At the r2SCAN+rVV10 with HSE06 band edges level, the mullite-type Bi₂Al₄O₉(001)/orthorhombic LaAsTe(001) heterojunction shows a ΔE_v (film relative to the substrate) of -2.61 eV and a ΔE_c (film relative to the substrate) of 0.80 eV.
At the r2SCAN+rVV10 with HSE06 band edges level, B2 PrHg(100)/monoclinic InGa₃N₄(010) [wurtzite (11-20)] (remark: this method failed a lab check: a barrier's change between two metals on one substrate; 4f levels left out) shows an electron barrier height of 0.53 eV and a hole barrier height of 1.66 eV.
According to r2SCAN+rVV10 with dielectric-dependent hybrid r2SCAN band edges, F-43m CuCl(110) on F-43m AlP(110) (remark: this method missed its lab check) has a ΔE_v (film relative to the substrate) of -0.28 eV and a ΔE_c (film relative to the substrate) of 0.22 eV.
According to r2SCAN+rVV10, cubic LuS(100)/NaCl-type TbAs(100) has an interfacial work of separation of 0.92 J/m^2, a shortest film–substrate distance of 2.80 Å and a contact potential V_c of -1.49 eV.
At the r2SCAN+rVV10 level, orthorhombic perovskite YScO₃(110)/orthorhombic PdF₄(100) shows an interfacial work of separation of 1.94 J/m^2, a shortest film–substrate distance of 1.99 Å and an interface dipole of -2.71 eV.
According to r2SCAN+rVV10, tetragonal WSi₂(101)/tetragonal MnO₂(110) (remark: this method failed a lab check: work of separation) has an interfacial work of separation of 2.09 J/m^2.
According to HSE06 + SOC, In0.1875Al0.625Ga0.1875As/MgS0.875Te0.125 on In0.5Ga0.5P(110) has a ΔE_v (first layer relative to the second layer) of 1.458 eV, a calculated band gap E_g of the first layer of 1.768 eV and a calculated band gap E_g of the second layer of 3.444 eV.
At the r2SCAN+rVV10 level, cubic BaF₂(111)/cubic CoSi₂(111) (remark: an idealized interface; this method failed its lab check) shows a relaxed-ion interfacial 1/C of 0.0 m²/F and an excess equivalent oxide thickness Δt_eq with ions relaxed in the field of 0.0 Å.
According to r2SCAN+rVV10, cubic ZnS(110)/orthorhombic Sr₂SnS₄(100) has an interfacial work of separation of 0.49 J/m^2, a shortest film–substrate distance of 2.39 Å and an interface dipole of 1.73 eV.
According to HSE06 + SOC, the AlAs₀.₅P₀.₅/Al₀.₃₁₂₅Ga₀.₆₈₇₅P heterojunction (substrate: GaP(001)) has a ΔE_c (second layer relative to the first layer) of 0.373 eV, a ΔE_v (first layer relative to the second layer) of -0.007 eV, a calculated band gap E_g of the first layer of 1.852 eV and a calculated band gap E_g of the second layer of 2.218 eV.
According to r2SCAN, a Sc₅Si₃/Si(100) Schottky junction, with B segregation has a specific interfacial energy of 0.80 J/m^2.
At the r2SCAN+rVV10 with HSE06 band edges level, the monoclinic Li₃TaO₄(001)/chalcopyrite MgGeAs₂(001) heterojunction shows a ΔE_v (film relative to the substrate) of -4.23 eV and a ΔE_c (film relative to the substrate) of 0.41 eV.
According to r2SCAN+rVV10, I4/mcm CuAl2(101) on P3121 GeO2(10-11) has a shortest film–substrate distance of 1.75 Å.
At the r2SCAN level, amorphous Si₀.₉Y₀.₁O₁.₆₇N₀.₁₉ on a GaN substrate (remark: a learned potential made the glass) shows a density of the insulating layer of 2.515 g/cm3 and an ion-clamped dielectric constant of the insulator of 2.402.
According to r2SCAN+rVV10, the interface between Re(0001) and LiCl(001) has an interface spacing of 2.95 Å.
According to r2SCAN, a Lu/AlSb(110) Schottky junction has a specific interfacial energy of -1.40 J/m^2.
At the r2SCAN+rVV10 level, Pd(111) on CaTiO3(001) (orthorhombic perovskite structure) (remark: this method failed a lab check: a work of adhesion's change between two substrates) shows an interfacial work of separation of 1.21 J/m^2, a work of adhesion (capped at twice the metal surface energy) of 1.21 J/m^2 and an equilibrium contact angle of 111 deg.
At the r2SCAN+rVV10 level, monolayer WSi2N4 on PdTe2 shows a work per unit area to rigidly separate the interface of 0.276 J/m^2, an interface distance d of 3.534 Å, a WF of the contact of 4.798 eV and an E_vac(with sheet) − E_vac(without sheet) of -0.220 eV.
At the r2SCAN+rVV10 level, cubic Mo₃Ga(100)/polar orthorhombic ZrO₂(100) shows a shortest film–substrate distance of 2.02 Å and an interface dipole of -0.63 eV.
At the HSE06 level, I-42d MgGeP2(001) on Fd-3m Ge(100) (remark: this method missed its lab check) shows a ΔE_v (film relative to the substrate) of -1.08 eV and a ΔE_c (film relative to the substrate) of 0.29 eV.
At the r2SCAN with HSE06 band edges level, a ScAs/GaN(101̄0) Schottky junction (remark: this method failed its lab check) shows an electron barrier height of 0.65 eV and a hole barrier height of 2.50 eV.
At the r2SCAN level, crystalline Pt₃Ir on an amorphous Al₂O₃ substrate, with 2 O/nm² at the interface (remark: a learned potential made the glass) shows a vacuum work function of the separated metal slab of 6.091 eV and an unrelaxed W_ad of 1.574 J/m^2.
According to r2SCAN, crystalline Ir₃W on an amorphous HfO₂ substrate, with 7 O/nm² at the interface (remark: a learned potential made the glass; this method failed its lab check) has a WF_eff of 5.648 eV.
At the r2SCAN level, a MoP/β-Ga₂O₃(010) Schottky junction shows a specific interfacial energy of 1.63 J/m^2.
According to r2SCAN+rVV10, Pmmn Ag3Sn(100) on Cmc21 BaZnF4(110) (remark: this method failed a lab check: work of separation) has an interfacial work of separation of 0.42 J/m^2.
At the r2SCAN+rVV10 with HSE06 band edges level, rhombohedral Zr₃O(0001)/monoclinic Ta₂O₅(100) (remark: this method failed a lab check: a barrier's change between two metals on one substrate) shows an electron barrier height of 0.16 eV and a hole barrier height of 4.52 eV.
At the r2SCAN+rVV10 with HSE06 band edges level, cubic LaZn(110)/chalcopyrite CaGeN₂(110) (remark: this method failed a lab check: a barrier's change between two metals on one substrate) shows an electron barrier height of 2.00 eV and a hole barrier height of 2.01 eV.
At the r2SCAN+rVV10 level, SnS on ZrNBr shows a binding energy E_b of 14.57 meV Å⁻², an interlayer separation of 3.504 Å and an interface dipole of 0.094 eV.
At the HSE06 with r2SCAN's spin-orbit shift level, a WSi₂N₄/Mo₀.₂₅W₀.₇₅Se₂ heterobilayer shows a calculated band gap E_g of the bottom layer of 1.741 eV and a calculated band gap E_g of the top layer of 2.730 eV.
At the r2SCAN+rVV10 level, antifluorite Na₂Te(111)/cubic Mg₂Ge(111) shows an interfacial work of separation of 0.38 J/m^2, a shortest film–substrate distance of 3.00 Å and an interface dipole of -0.94 eV.
At the HSE06 + SOC level, the ZnS₀.₈₇₅Se₀.₁₂₅/Zn₀.₇₅Cd₀.₂₅S₀.₉₃₇₅Te₀.₀₆₂₅ heterojunction (substrate: ZnS₀.₈₇₅Se₀.₁₂₅(001)) shows a ΔE_c (second layer relative to the first layer) of -0.386 eV, a ΔE_v (first layer relative to the second layer) of -0.357 eV, a calculated band gap E_g of the first layer of 3.178 eV and a calculated band gap E_g of the second layer of 2.434 eV.
According to r2SCAN, P impurity on the Si site at the interface between C54-phase TiSi₂(010) and Si(001) (0.67×10¹⁴/cm²) (remark: a nearly equal site gives another shift; the contact is strongly strained; the reference site may not be converged; an idealized interface; this method failed its lab check) has an interface segregation energy E_seg with respect to bulk Si of -0.93 eV and a dopant segregation energy, C54 TiSi₂ bulk to interface of -0.16 eV.